First-principles data

DFT (r2SCAN) run on vanadium(II) phosphate [#14] finished: net magnetization = 0.00 μB per atom
r2SCAN+U run on Fe2(SeO4)3 [R-3] finished: elastic shear modulus = 29 GPa, Young's modulus E = 73 GPa
DFT (r2SCAN) run on Al3Mn2Si2 [#8] finished: heat of formation = -0.14 eV per atom
DFT (r2SCAN) run on Al4CuLi2Si2(001) [#139] finished: work function φ = 3.29 eV